Computed values

According to r²SCAN+rVV10, a tantalum atom occupying a zinc lattice site in ZnTe in #216 has a closest tantalum–zinc distance, charge state -1 of 2.61 angstrom and a Ta dopant offset from the lattice site at q = -1 of 0.41 angstrom.